Computed values

formula; symmetry; system; theory; remark; calculated electronic band gap [eV]
CaGaAsO; No. 186; -; PBEsol; -; 1.6
VMn₂Zn (110) surface; No. 123; 8.2 Å thick film; PBEsol; doubtful; 0.0